Q: What does DFT-PBEsol give for RhCo4 in I4/mmm?
A: The density of states within about 0.2 eV of the Fermi level is 1.327 states/eV per atom, the spin polarisation near the Fermi level is -39.15 % and the largest spin moment on one atom is 1.706 μB.

Task: estimate the DFT-PBEsol result for the (11-20) surface of RuIrNi2Al4 in R-3m (10.4 Å film) (remark: doubtful).
Answer: density of states within about 0.2 eV of the Fermi level 0.446 states/eV per atom

Q: What does MS1 give for monoclinic V6Mo2Mn in C2/m, #12?
A: The density of states within about 0.2 eV of the Fermi level is 0.994 states/eV per atom.

Task: estimate the optPBE-vdW result for monoclinic Ca2RuSi2 in C2/m, #12.
Answer: density of states within about 0.2 eV of the Fermi level 0.522 states/eV per atom

Task: estimate the DFT-HSE06 result for the (11-20) surface of Sc4Pt2AuAg in R-3m (11.7 Å film).
Answer: density of states within about 0.2 eV of the Fermi level 0.582 states/eV per atom

Task: estimate the DFT-PBEsol result for the (110) surface of tetragonal Ru2Co2CuAl5 in P4/mmm, #123 (8.4 Å thick).
Answer: density of states within about 0.2 eV of the Fermi level 0.730 states/eV per atom

Q: What does DFT-PBEsol give for FeCr2Se4 in C2/m?
A: The density of states within about 0.2 eV of the Fermi level is 0.634 states/eV per atom, the spin polarisation near the Fermi level is 47.32 % and the largest spin moment on one atom is 2.729 μB.
In the lab, it shows an ordered moment of 3.4 μB (monoclinic, for Fe, neutron diffraction).

Task: estimate the DFT-PBEsol result for monoclinic Pd4Au3Sn2 in C2/m, #12.
Answer: density of states within about 0.2 eV of the Fermi level 0.308 states/eV per atom, shear modulus (Hill average) 37.39 GPa, Young's modulus (Hill average) 104.2 GPa, Poisson's ratio (Hill average) 0.394, longitudinal speed of sound in a polycrystal 3.913 km/s and transverse speed of sound in a polycrystal 1.636 km/s

Q: What does DFT-PBEsol give for the (100) surface of monoclinic Mn5Co2 in C2/c, #15 (10.7 Å thick) (remark: doubtful)?
A: The density of states within about 0.2 eV of the Fermi level is 1.083 states/eV per atom, the spin polarisation near the Fermi level is -3.11 % and the largest spin moment on one atom is 3.408 μB.

Q: What does DFT-HSE06 give for the (100) surface of tetragonal ordered Sr3In0.5Al0.5 in I4/mmm, #139 (5.7 Å thick) (remark: doubtful)?
A: The density of states within about 0.2 eV of the Fermi level is 0.650 states/eV per atom.

Q: What does DFT-r2SCAN give for the (10-10) surface of hexagonal Hf6AgSb2 in P-62m, #189 (6.7 Å thick)?
A: The density of states within about 0.2 eV of the Fermi level is 1.213 states/eV per atom.

Task: estimate the HISS+SOC result for cubic VMo in Pm-3m, #221.
Answer: density of states within about 0.2 eV of the Fermi level 0.584 states/eV per atom and mean Fermi velocity 7.508 10⁵ m/s

Q: What does r2SCAN+SOC give for the (001) surface of Ti2NbIn in Cmcm (9.4 Å film)?
A: The density of states within about 0.2 eV of the Fermi level is 1.249 states/eV per atom.

Q: What does DFT-HSE06 give for the (11-20) surface of trigonal Hf2NiCu3Ga2 in P3m1, #156 (6.2 Å thick)?
A: The density of states within about 0.2 eV of the Fermi level is 0.542 states/eV per atom.

Task: estimate the HISS result for the (101) surface of tetragonal Ti2Co2In in P4/mbm, #127 (10.7 Å thick).
Answer: density of states within about 0.2 eV of the Fermi level 0.444 states/eV per atom

Task: estimate the DFT-r2SCAN result for a (100) film of Ta4Ga2C (about 7 Å thick (on the ordered crystal's own axes), with Zr for the outermost Ta).
Answer: density of states within about 0.2 eV of the Fermi level 0.631 states/eV per atom